MACE-MPA-0 (machine-learned potential) gives a Sb_Sn center in SnGeSi4 [No. 119] (1 out of 5) a ΔE_sub of 0.1 eV.
DFT-r2SCAN predicts that Cs5AuAs2 [No. 166] has an electron effective mass m* of 0.47 m0.
MS0 gives Cu substituting for Cr in C15 NbCr2 [Fd-3m] (1 in 16) a ΔE_sub of 0.2 eV.
HISS predicts that Ni5Ge [C2/m] has a net spin moment of 0.5 μ_B/atom.
DFT-r2SCAN gives a Mg_Ag center (next to 10 Ag and 2 Pd) in Pd2Ag7 [No. 162] (1 out of 21) a lattice constant a of 4.992 Å, a lattice parameter c of 6.939 Å, an average bond length at the dopant site (12 nearest neighbors) of 2.866 Å and a ΔV/V (per-atom volumes) of 0.052 %.
DFT-HSE06 predicts that CrCoP(010) [No. 62] (3.5 Å slab) (remark: doubtful: it includes the strain energy of another functional's geometry) has a γ_surf of 1.8 J/m^2.
r²SCAN+SOC predicts that the (10-10) surface of Zr2Si (dizirconium silicide) [No. 189] (19.0 Å slab) (remark: doubtful: it includes the strain energy of another functional's geometry) has a γ_surf of 2.0 J/m^2.
PBEsol+D3(BJ) predicts that a 2D form of Ga2Se3 (digallium triselenide) [No. 12] (2-layer slab) has a hole eff. mass (directional harmonic avg.) of 0.365 m0.